Task: estimate the vdW-DF-cx result for tetragonal Ta5WSn2 in P-4m2, No. 115 (remark: doubtful: it includes the strain energy of another functional's geometry).
Answer: W3Sn–Ta3Sn mixing energy (Pm-3n endmembers as reference) -40.60 meV atom⁻¹